Calculations on the magnesium ruthenium hydride Mg2RuH6 in Fm-3m, cubic (uniaxial strain ∥ [111]: +1%) with vdW-DF3-opt1 yield a theoretical band gap of 3.10 eV.
Calculations on La2Cu2AlGa5 in Amm2 (+2.4% uniaxial strain along [001], other dimensions held) with HSE06 yield a density of states within about 0.2 eV of the Fermi level of 0.276 states/eV per atom, an energy relative to the unstrained cell of 4.000 meV/atom and a uniaxial stress, positive in tension of 2.616 GPa.
With r2SCAN, we obtain for orthorhombic CuLa2O4 (under biaxial strain of -1.5% in the (001) plane) a lattice constant a of 5.232 Å, a lattice constant b of 12.93 Å, a lattice constant c of 5.574 Å, a density of 7.143 g/cm³, a mean distance to the nearest neighbour of 2.141 Å and a shortest distance from La to its first shell of neighbours of 2.309 Å. In the lab, CuLa2O4 (distorted K2NiF4 type, Cmce) shows a = 3.807, c = 13.17 Å (pseudo-tetragonal cell, on the paper's own axes). In the lab, unstrained CuLa2O4 (Cmce) shows a density of 7.03 g/cm³ (single crystal, annealed in N2).
Calculations on C16H12O2Se9 in P-1, triclinic (cell parameters taken from C16H12O2S9) with HSE06+D3(BJ) yield an electron effective mass of 6.19 m_e.
With HSE06, we obtain for the iron gallium telluride Fe2Ga2Te5 in P-3m1, trigonal (remark: not the ground state) a magnetic moment of 0.89 μB/atom.
With PET-MAD-S 1.6 (machine-learned potential), we obtain for the rubidium sodium cobalt hydride Rb2NaCoH6 in P-3m1, trigonal (shear strain of +2.4% between the [0001] and [1-100] directions) an energy relative to the unstrained cell of 0.117 meV/atom and a shear stress of 0.116 GPa.
Calculations on L12 Fe3Ga in Pm-3m (-1.5% uniaxial strain along [111]) with r2SCAN+SOC yield a magnetic moment of 1.79 μB/atom.
With HSE06, we obtain for Cd4Sb2S in I4/mmm, tetragonal a density of states within about 0.2 eV of the Fermi level of 0.263 states/eV per atom.
With r2SCAN+rVV10, we obtain for Ge4SSe3 in Pm, monoclinic (uniaxial strain ∥ [010]: -2%) (remark: doubtful) an electron effective mass of 0.27 m_e.
Calculations on the cobalt copper arsenide CoCuAs in F-43m, cubic with HSEsol (remark: doubtful: a missing or small moment may come from starting with too little spin, or none) yield a density of states within about 0.2 eV of the Fermi level of 0.595 states/eV per atom and a mean Fermi velocity of 6.765 10⁵ m/s.
With r2SCAN+rVV10, we obtain for Sn2ZrS4Te2 in P-3m1 (-1.5% uniaxial strain along [11-20]) a lattice constant a of 3.794 Å, a lattice constant c of 18.86 Å, a density of 5.080 g/cm³, a mean distance to the nearest neighbour of 2.661 Å, a shortest distance from S to its first shell of neighbours of 2.587 Å and a longest distance from S to its first shell of neighbours of 2.627 Å.
Calculations on the barium nickel oxide Ba3Ni2O5 in Cmmm, orthorhombic (cell parameters taken from Sr3Ni2O5) with PBEsol yield a density of states within about 0.2 eV of the Fermi level of 0.655 states/eV per atom, a spin polarisation near the Fermi level of -27.22 % and a largest spin moment on one atom of 0.190 μB.
Calculations on MnNi5Ga4 intermetallic in P4/mmm, tetragonal with BEEF-vdW yield a density of states within about 0.2 eV of the Fermi level of 0.539 states/eV per atom, a spin polarisation near the Fermi level of -10.19 % and a largest spin moment on one atom of 3.579 μB.
Calculations on Cu6NAsBi2 in Fm-3m, cubic with r2SCAN yield a formation energy of 0.38 eV/atom.
With PET-MAD-S 1.6 (machine-learned potential), we obtain for LaB4C4 in P-6m2, hexagonal a volume of 12.9 Å³/atom.
Calculations on PbGeO3 in Pmmn with r2SCAN+rVV10 (remark: doubtful) yield a hole mass (harmonic mean over directions) of 1.123 m_e.